| Formula | Case | Method | Remark | Result |
|---|---|---|---|---|
| a free-standing (100) film of 8 cation layers cut from tetragonal (P42/nmc) ZrO2 | indexed on a 3.6 × 3.6 × 5.2 Å cell, with 5 H2O taken up on each face per 37 Å² cell | r2SCAN on r2SCAN+rVV10 geometries | not checked against measurements | total energy referenced to the bulk monoclinic (P21/c) crystal and isolated H₂O molecules at T = 0 K -138.1 meV per cation; E(parent bulk) − E(monoclinic P21/c bulk) 79.8 meV per cation |
| free-standing HfO₂ slab (parent phase: tetragonal P42/nmc, orientation: (112), cation layers: 8) | indexed with a = 3.6 Å, b = 3.6 Å, c = 5.2 Å, coverage of 4 H₂O per 36 Å² on each surface | r2SCAN+rVV10 | not checked against measurements; it may have no barrier to the lower form; only metastable | total energy referenced to the bulk monoclinic (P21/c) crystal and isolated H₂O molecules at T = 0 K -30.0 meV per cation; energy relative to the most stable structure found for this film 118 meV per cation |
| freestanding (010)-oriented monoclinic Hf₀.₅Zr₀.₅O₂ (P21/c) thin film with a thickness of 6 cation layers | hafnium and zirconium occupying alternate planes, 1 H₂O added to each face of the 27 Å² cell | PBEsol on r2SCAN+rVV10 geometries | not checked against measurements | total energy referenced to the bulk monoclinic (P21/c) crystal and isolated H₂O molecules at T = 0 K 164.8 meV per cation |